Simulation summary

Task: estimate the r2SCAN+D3(BJ) result for C14H6Br2O2 [#2] (P = 4 GPa) (remark: doubtful).
Answer: CBM effective mass 2.15 m0

Task: estimate the r2SCAN+D3(BJ) result for C2H6Zn [#14] (P = 2 GPa).
Answer: CBM effective mass 0.94 m0

Q: What does r2SCAN+D3(BJ) give for C18H10O4 [P-1] (remark: doubtful)?
A: The CBM effective mass is 1.42 m0.

Q: What does HLE17 give for C18H12P4 [P-1] (remark: doubtful)?
A: The CBM effective mass is 1.84 m0.

Task: estimate the rev-vdW-DF2 result for Cd1 O3 Sn2 [#31] (in the Sn2MgO3 lattice).
Answer: CBM effective mass 0.31 m0

Task: estimate the TPSS result for ordered GaP0.875Sb0.125 [#121] ((001) biaxial strain, ε∥ = +1.6%, ε⊥ = 0).
Answer: CBM effective mass 0.11 m0

Task: estimate the r2SCAN meta-GGA result for cubic double perovskite Sr2WCdO6.
Answer: CBM effective mass 2.13 m0

Task: estimate the r2SCAN+rVV10 result for C6H3Cl3 [#15] (P = 2 GPa).
Answer: CBM effective mass 2.48 m0